{"compound": "baddeleyite (zirconium dioxide)", "system": "Pb substitutional on Zr, total magnetic moment 0 μB for q = 0 and 1 μB for q = -1", "method": "DD-r2SCAN", "remark": "one charge is never the lowest (negative U); such values missed their lab check", "vertical emission energy if radiative (electron capture at charge 0) [eV]": 1.19, "vertical photoionization energy (electron release from charge -1) [eV]": 3.56}
{"compound": "Si2H6 adsorbate on bixbyite Y2O3(111) bearing 3.1 bridging F per nm² from fluorination", "system": "molecular adsorbate, areal density 0.52 nm⁻²", "method": "ωB97M-V//r2SCAN+rVV10", "remark": "not checked against measurements", "adsorption energy (negative if bound) [eV]": -0.75}
{"compound": "reaction MoO2I2* + H* → MoO2I* + HI* on Mo(110) precovered with 10.7 H per nm²", "system": "periodic surface cell of 1.12 square nanometres", "method": "harmonic transition-state theory on r2SCAN+rVV10//rev-vdW-DF2", "remark": "the same calculation in rev-vdW-DF2 missed its lab check on clean surfaces' barriers; it may split as it lands; the path's real top is probably higher; only an estimate, as no saddle converged; may be too fast, as any rise to the separated fragments isn't counted", "log10 of the forward rate constant in s⁻¹ (200 °C, per site at unit coverages)": -14.6, "log10 of the forward rate constant in s⁻¹ (300 °C, per site at unit coverages)": -9.7}
{"compound": "rhombohedral LAO", "system": "defect pair of a N substitutional on O and a N substitutional on O, lowest-energy configuration for each charge state", "method": "r2SCAN", "remark": "rough, as the host's stress is far from linear; the supercell may bias an open shell's anisotropy; not checked against measurements", "slope of the formation energy with tensile biaxial strain in the (001) plane (charge +2, Fermi level at the valence band top) [meV/%]": -248, "slope of the formation energy with tensile strain under uniaxial stress along [100] (charge +2, Fermi level at the valence band top, minimum over orientations) [meV/%]": -74, "slope of the formation energy with tensile strain under uniaxial stress along [100] (charge +2, Fermi level at the valence band top, maximum over orientations) [meV/%]": -23}
{"compound": "Hf diffusion along the (11-22)[1-100] symmetric tilt grain boundary in hcp Ru", "method": "PBEsol", "remark": "the same calculation in r2SCAN missed its lab check", "migration barrier of the pair of substitutional Hf and a vacancy on Ru sites (along [1-100]) [eV]": 2.67, "migration barrier of the pair of substitutional Hf and a vacancy on Ru sites (along [11-2-3]) [eV]": 2.08}
{"compound": "Ti(cyclo[CCHCHCHCH]) adsorbed on Si/Ti-terminated Ti5Si3(0001)", "method": "r2SCAN+rVV10//rev-vdW-DF2", "remark": "the same calculation in rev-vdW-DF2 missed its lab check; run without spin, with rev-vdW-DF2's change with spin added; the program warned about an electronic state", "formation energy (against Ti(s), CH4(g) and H2(g)) [eV]": 4.47}
{"compound": "the reaction CH3OH* → CH3* + OH* on Rh(211) precovered with 1.7 (Cp) per nm²", "system": "1.78 nm² cell", "method": "optB88-vdW//rev-vdW-DF2", "remark": "not checked against measurements; the search may have missed a lower arrangement of the layer", "reaction energy (each species adsorbed separately) [eV]": -0.87}
{"compound": "one S atom on free-standing monolayer h-BN with a single B vacancy", "method": "transition-state theory on rev-vdW-DF2 on r2SCAN+rVV10 geometries", "remark": "not checked against measurements; only between two bound sites, not for getting free; leaving the opening costs more; rough, by a factor of ten or more; no tunnelling", "log10 of the rate of crossing the barrier through the sheet in s⁻¹ (from where it lands, 25 °C)": -31.4, "log10 of the rate of crossing the barrier through the sheet in s⁻¹ (from where it lands, 400 °C)": -6.7}
{"compound": "ZB gallium(III) arsenide", "system": "defect pair of a Mg substitutional on Ga and an As monovacancy, lowest-energy configuration for each charge state", "method": "DD-r2SCAN", "remark": "the spin is unsure", "transition level above valence band (-1/-2) [eV]": 1.09, "pressure coefficient of the transition level's height above the valence band (-1/-2) [meV/GPa]": -17, "pressure coefficient of the transition level's depth below the conduction band (-1/-2) [meV/GPa]": 131}
{"compound": "Si-rich hydrogenated amorphous silicon nitride (a-SiN:H, 13 at.% H, Si52N56H16 supercell)", "system": "reaction Si-Si + HCl → Si-Cl + H-Si of one molecule with one Si-Si bond, cleaving one typical 2.28 Å bond, attacked Si center with 2 N and 2 Si ligands, leaving Si with 2 N and 2 Si, angles to the bond at the leaving atom 86°, 102° and 119°", "method": "r2SCAN on r2SCAN+rVV10 geometries", "remark": "not checked against measurements; the glass is a bond-switching model", "energy of the molecule beside the bond before it reacts (relative to the free gas and the empty glass) [eV]": 0.59}
{"compound": "α-quartz SiO2(10-10) with 7.6 vicinal silanols per nm², after adsorbing 3.1 HCl per nm²", "system": "1.31 nm² cell", "method": "rev-vdW-DF2//r2SCAN+rVV10", "shift of the vacuum level from the unmodified surface (against the potential deep in the slab) [eV]": 0.13}
{"compound": "β-Ga2O3", "space_group": "C2/m", "system": "Fe on Ga's site next to Zn on Ga's site, charge -1, spin 5/2, on the Ga site with 4 O at a mean 1.84 Å and the Ga site with 6 O at a mean 2.00 Å, about C1 symmetry, nucleus: O with 2 Ga at 1.84 to 1.94 Å and 1 Fe at 1.97 Å, 1.97 Å from the atom with the most spin", "method": "r2SCAN on HSE06 geometries", "remark": "in a test radical the isotropic part was over 25% off the all-electron value", "isotropic ¹⁷O hyperfine coupling a [MHz]": -15.2, "axial ¹⁷O hyperfine coupling b (A∥ = a + 2b) [MHz]": -2.51}
{"compound": "additional F atom in a-Ta50Si20N30", "system": "mean across supercells, quantum tunneling not included", "method": "r2SCAN + harmonic transition-state theory", "remark": "not checked against measurements; a most stable site has a host atom moved to another place, and a lower one may have been missed; the glass itself settled at a site, which makes this unsure; for H in metallic glasses such barriers are mostly above the measured ones; a learned potential made the glass; may be off by several orders of magnitude", "log10 of the diffusivity in m²/s (25 °C)": -49.1, "log10 of the diffusivity in m²/s (100 °C)": -40.6, "log10 of the diffusivity in m²/s (400 °C)": -25.6}
{"compound": "indium gallium oxide (amorphous, 1 In per 2 Ga)", "system": "H atom (neighbours Ga at 1.79 Å (which has 3 O), In at 1.94 Å (5 O); nearest O at 2.59 and 2.61 Å) at an O vacancy holding one H (charge -1; as H on metal; the missing O was bonded to 2 Ga; nearest metals Ga at 1.4 Å, Ga at 1.7 Å, Ga at 2.6 Å, In at 2.9 Å and In at 3.5 Å)", "method": "r2SCAN", "remark": "such values missed their lab check, which had only other elements; a learned potential made the glass; metals trap two of the electrons, and in HSE06 such forms are almost never as stable as charge +1", "quadrupole coupling C_Q of ²H [MHz]": 0.047, "field-gradient asymmetry η": 0.45}
{"compound": "aqueous-phase acidic hydrolysis of the silicon–nitrogen bond by H3O⁺ in silicon nitride modeled as the SiF3-NHSiF3 cluster", "system": "3 additional explicit water molecules, 1 M etchant, associative mechanism", "method": "ωB97M-V/SMD//B3LYP-D4", "remark": "this method missed its lab check; the change with temperature is unreliable; probably too high, as the hydronium must stay beside the bond; ωB97M-V's Si-N barriers are far below those from measured etch rates", "Gibbs energy barrier at 80 °C (largest rise from the reactants or any minimum reached first) [kJ/mol]": 61.8, "log10 of the Eyring rate per bond in s⁻¹ (80 °C, 1 mol/L of etchant)": 3.7, "Gibbs energy barrier at 160 °C (largest rise from the reactants or any minimum reached first) [kJ/mol]": 79.4, "log10 of the Eyring rate per bond in s⁻¹ (160 °C, 1 mol/L of etchant)": 3.4}
{"compound": "bare (0001) surface of hexagonal La2O3", "system": "band of the antisymmetric N-C stretch of CH3 bonded to N (mixed with the rock of CH3 bonded to N; one mode per cell) at the reacting site after the step SiMe3(NMe2) → SiMe3* + NMe2*, slab model with a cell area of 1.2 nm²", "method": "rev-vdW-DF2", "remark": "such values missed their lab check in r2SCAN+rVV10; the product may have lower forms", "harmonic wavenumber [cm-1]": 1131}